First-principles data

amorphous In-Ga-Zn oxide (In:Ga:Zn = 2:1:1), Zn atom (bonded to 4 O and 1 H; to 4 O without the defect; 1.87 Å from the defect) at interstitial H (charge -1; as H on metal; nearest metals In at 1.8 Å, Zn at 1.9 Å, Zn at 1.9 Å, Zn at 2.3 Å and Ga at 3.2 Å); DFT-r2SCAN (remark: not checked against measurements; a learned potential made the glass; usually not the lowest form at this charge; without the cell's charged background, about 0.2 eV higher per unit of positive charge; with the core hole its sign may differ); initial-state Zn 1s binding-energy shift (relative to its element's mean in the defect-free film) -0.11 eV; initial-state Zn 1s binding-energy shift (relative to the same atom without the defect) -0.12 eV
amorphous oxide with a metal composition of In:Ga:Zn = 4:2:3, Zn atom (bonded to 4 O; 2.60 Å from the defect) at an O vacancy (charge 0; the missing O was bonded to 2 In and 2 Zn; nearest metals In at 2.1 Å, Zn at 2.1 Å, Zn at 2.6 Å, In at 3.2 Å and In at 3.5 Å); LAK on r²SCAN geometries (remark: such values missed their lab check; a learned potential made the glass; it may ionize in a larger cell; includes a lasting rearrangement of the glass); quadrupole coupling C_Q of ⁶⁷Zn 30.4 MHz
HfF₄ in amorphous form, ligand transfer F* + BCl3 → Cl* + BFCl2, which hands Cl to a top Hf atom (originally bonded to 6 F), surface area of 1.39 nm² per cell; RPBE//r²SCAN+rVV10 (remark: r2SCAN+rVV10 missed its lab check on barriers; a lower path may exist; much of the barrier may be the way back from a partly reacted state; one site of one small amorphous model; this method's largest rise lies between other states); transition-state energy (relative to the separated reactants) 0.66 eV; reverse barrier (from the adsorbed products) 0.25 eV; overall barrier (largest rise from any state to a later one, desorption included) 0.70 eV
the aqueous cleavage of the Si-O bond of Si(OH)2F-OSi(OH)3 (a cluster model of SiO2) by H2PO4⁻, 3 further explicit waters, etchant at 1 mol/L, associative path; r²SCAN-D4/SMD//B3LYP-D4 (remark: this method missed its lab check); Gibbs energy of the reactant complex relative to the separated reactants (25 °C) -30.7 kJ/mol; Gibbs energy of the first transition state relative to the separated reactants (Si-O forms, 25 °C) 5.1 kJ/mol; Gibbs energy of the intermediate relative to the separated reactants (adduct, 25 °C) -4.0 kJ/mol; Gibbs energy of the second transition state relative to the separated reactants (Si-O breaks and H transfer, 25 °C) 23.5 kJ/mol; Gibbs energy of the product complex relative to the separated reactants (25 °C) -7.8 kJ/mol
C interstitial near SiO₂ on polar-face 4H-SiC, 2.2 Å from the C-face 4H-SiC (000-1) interface (interface 2) into the amorphous SiO₂, (2 O + 1 Si) bonded at q = +2, (1 O + 2 Si) bonded at q = -2; HISS (remark: one site in one model; one charge is only metastable; the same calculation in HSE06 missed its lab check); transition level above valence band of 4H-SiC (-1/-2) 4.72 eV
gaseous Ta(OEt)2⁺, singlet, cation of: diethoxotantalum; PBE0-D3(BJ)//ωB97X-D3(BJ) (remark: a ground state's spin is unsure); electronic energy of the triplet relative to the singlet -0.01 eV
isolated P⁰–Fe⁰ atom pair, lowest state found, E(AB) − E(A) − E(B); scalar-relativistic ωB97M-V (remark: not checked against measurements); interaction energy (1.8 Å apart) -0.877 eV; interaction energy (2 Å apart) -1.602 eV
the reaction SiH3F* → SiH2F* + H* on Mo(110); optB88-vdW//rev-vdW-DF2 (remark: the same calculation in rev-vdW-DF2 missed its lab check; it probably has a faster way to split); activation barrier from the adsorbed reactant 0.01 eV; energy of the transition state relative to the gas-phase reactant -2.29 eV